First-principles data

Formula, Space group, Case, Theory, Net spin moment of the cell [μB], Largest spin moment on one atom [μB]
Mn2CuSe4, "Fd-3m, no. 227", "neutral manganese-on-copper antisite defect, 28-atom cell", HISS, 34, 4.440